When MoPd (space group Pmma) is calculated with r²SCAN, the mean interband ε2 from 800 to 2500 nm is 50.
We ran r²SCAN on LiPrGe (space group P-62m) and found that its sunlight absorbed by an opaque piece is 52 %, its daylight through a 10 nm film is 20 %, its width of hyperbolic range is 0.00 eV and its mean interband ε2 from 800 to 2500 nm is 14.